Crystal, Space group, System, Functional, Remark, Surface energy σ [J/m^2]
Suzuki-type Na₆MgCl₈, -, (311) surface plane, r2SCAN, -, 0.4
cobalt aluminate spinel, -, (100) surface plane, r2SCAN, may be polar, 1.9
tetragonal KGaTe₂, I4̄2d, (101) surface plane, r2SCAN+rVV10, -, 0.3
monoclinic Sr₂Ti₆O₁₃, C2/m, (201̄) surface plane, r2SCAN, -, 0.8
tetragonal Ru₂Ge₃, -, (102) surface plane, r2SCAN, may be polar, 1.6
Zr4MnCu, I422, (101) surface, r2SCAN, -, 1.7
Y2Te3, Fddd, (102) surface, r2SCAN, -, 0.5
MnNi7, Fm-3m, (110) surface, r2SCAN, -, 2.4
triclinic Bi₂O₂(SO₃), P1, (101) surface plane, r2SCAN, may be polar, 0.6
orthorhombic BaCaGe, Pnma, (100) surface plane, r2SCAN, -, 0.6
rhombohedral LiGe₃SbTe₅, R3m, (0001) surface plane, r2SCAN+rVV10, may be polar, 0.5
cubic Co₂InGe, Fm3̄m, (210) surface plane, r2SCAN, -, 0.8
monoclinic RbIn₅S₈, C2/m, (201̄) surface plane, r2SCAN, -, 0.3
tetragonal AgCu₂SbTe₄, I4̄, (114) surface plane, r2SCAN+rVV10, -, 0.4
Magnéli phase V₅O₉, -, (101̄) surface plane, r2SCAN, -, 1.1
tetragonal Ca₈Y, I4/mmm, (301) surface plane, r2SCAN, -, 0.6
orthorhombic Zr₅Rh, Cmcm, (010) surface plane, r2SCAN, -, 1.8
Fe13Co2, C2/m, (001) surface, r2SCAN, -, 2.5
Hf5CuBi3, P63/mcm, (21-30) surface, r2SCAN, -, 1.1
cubic Ta₆AlSb, Pm3̄, (100) surface plane, PBEsol, -, 2.4
hexagonal Ca₅P₃H, P6₃/mcm, (0001) surface plane, r2SCAN+rVV10, may be polar, 1.1
Ti4Os3Be, Im-3m, (321) surface, r2SCAN, -, 3.1
BaYCuS3, Cmcm, (011) surface, r2SCAN, -, 0.6
rhombohedral barium arsenate, R3̄m, (0001) surface plane, r2SCAN+rVV10, -, 0.7
trigonal Mn₃Nb₆O₁₁, P3̄m1, (0001) surface plane, r2SCAN, -, 1.2
MgAl2S4, Fd-3m, (311) surface, r2SCAN, -, 0.7
rhombohedral Pb₃CdSe₄, R3̄m, (011̄8) surface plane, r2SCAN+rVV10, -, 0.4
Pb2PtO4, Pbam, (010) surface, r2SCAN+rVV10, -, 0.7
tetragonal TaNiPt₂, I4/mmm, "(111) surface plane, no spin", r2SCAN, -, 2.5
monoclinic Th₂C₂Sb, C2/c, (101) surface plane, r2SCAN, -, 0.9
Rh4InAs3, Imm2, (011) surface, r2SCAN, -, 1.2
cubic Ca₃BiP, Pm3̄m, (310) surface plane, r2SCAN+rVV10, perhaps lowered by a distortion, 0.7